With HSE06 hybrid DFT, we obtain for RbTlGeOS2 [C2/m] a theoretical electronic band gap of 3.3 eV.
With r2SCAN meta-GGA, we obtain for filled skutterudite Fe<sub>4</sub>P<sub>12</sub>Tb a shear modulus μ of 128 GPa, an E of 305 GPa, a Poisson's coefficient ν of 0.20, a ρ of 5.36 g/cm^3, an inverse volume compressibility of 167 GPa and an A<sub>U</sub> of 0.01.